Simulation summary

silver gallium vanadium telluride Ag2GaVTe4 (space group #82) by PET-OMat-S (machine-learned potential) => second-order elastic constant C44 13.81 GPa
rubidium bismuth telluride RbBiTe2 (space group #194) by MACE-MPA-0 (machine-learned potential) => bulk modulus 21 GPa
aluminum tin oxide Al4SnO8 (space group #12), biaxially strained by -0.75% in the (001) plane by SevenNet-0 (machine-learned potential) => volume per atom 10.8 Å³/atom
AlGa5Se6, sheet, +1.5% biaxial strain in its plane by HSE06@PBE => theoretical energy gap 2.36 eV
ZrTiGeSi3 (space group C2) by revPBE => density of electronic states g(E) within roughly 0.2 eV on either side of the Fermi level 0.361 states/eV per atom
tantalum niobium molybdenum carbide Ta2NbMoC4 (space group #12), biaxially strained by -0.75% in the (100) plane by TPSS => density of electronic states g(E) within roughly 0.2 eV on either side of the Fermi level 0.317 states/eV per atom
ordered Sn0.75Ge0.25 (space group #15), biaxially strained by -1.2% in the (001) plane by MACE-MPA-0 (machine-learned potential) => volume per atom 25.9 Å³/atom
GaAlNP (space group #156) by DFT-PBEsol => formation energy from the elements -0.41 eV per atom